Computed values

formula & space group & functional & wavelength of the dip in R(λ) [nm] & dip reflectance [%] \\
\hline
Ti3NiC & Cmcm & r²SCAN & 500 & 44 \\
Ti$_{3}$FePd$_{2}$Al$_{3}$ & P$\bar{6}$2m, #189 & r²SCAN & 410 & 47 \\
Ca$_{2}$Au$_{2}$Bi & P4/mbm, #127 & r²SCAN+rVV10 & 470 & 46 \\
LaNi$_{5}$In$_{7}$ & Imm2, #44 & r²SCAN & 600 & 50 \\
YZnAl$_{3}$ & I4mm, #107 & r²SCAN & 440 & 57 \\
MgRh$_{2}$Ge & Fm$\bar{3}$m, #225 & r²SCAN & 610 & 45 \\
Ca$_{2}$Al$_{7}$ & R$\bar{3}$m, #166 & r²SCAN & 500 & 68 \\
Sc$_{2}$PtCu$_{2}$ & Immm, #71 & r²SCAN & 460 & 41 \\
ZrTeSe & C2/m & r²SCAN+rVV10 & 420 & 23 \\
Hf$_{2}$CoRh & P4/mmm, #123 & r²SCAN & 470 & 39 \\
La$_{2}$GaAl & P4/mmm, #123 & r²SCAN & 600 & 56 \\
YMgGaGe$_{2}$ & P3m1, #156 & r²SCAN & 550 & 47 \\
La6CSe5 & C2/m & r²SCAN+rVV10 & 720 & 12 \\
CaPd$_{2}$Zn$_{4}$ & P4$_{2}$/mnm, #136 & r²SCAN & 430 & 44 \\
TaNi$_{7}$P$_{2}$ & I4/mmm, #139 & r²SCAN & 510 & 50 \\
Sc$_{2}$ZrNi$_{3}$ & Cmmm, #65 & r²SCAN & 620 & 39 \\